r2SCAN predicts that zinc oxide (ZnO) [F-43m] has an electron–phonon contribution to dE_g/dT near 300 K (r2SCAN phonons, no thermal expansion) of -0.383 meV/K.
r2SCAN predicts that HfZrGeO6 [P321] has a net magnetization of 0.00 μB/atom.
r2SCAN predicts that a (010)-oriented surface of CsBaSr2Mg7Al9N16 [P1] (remark: may be polar) has an E_surf of 1.26 J/m².
r2SCAN gives a (10-1)-oriented surface of Sc3Ge6SbTe12 [P-1] a VBM depth below vacuum of 4.91 eV.
HSEsol predicts that Sn2W3O8 [R3m] has a V/N of 15.6 Å³/atom.
HSE06 gives Cd21PtSe22 [P-1] a V/N of 23.5 Å³/atom.
r2SCAN gives V15N16 [P-6m2] a V/N of 8.5 Å³/atom.
r2SCAN gives a (21-30)-oriented surface of Zr2W3Re [P6_3/mmc] a work function of 3.93 eV.